According to DFT-PBE, S₃Se₂Te₃Zn₈ (Pm) has a CBM effective mass of 0.11 m₀. At the vdW-DF-cx level, α-MoO₃ (Pnma) shows a CBM effective mass of 0.91 m₀. At the DFT (LDA) level, an ultrathin sheet of F₁₂MnSb₂ (P1̄) (layer number N = 1) shows a CBM effective mass of 0.81 m₀. At the rSCAN level, a sheet of MoSeTe shows a CBM effective mass of 0.57 m₀.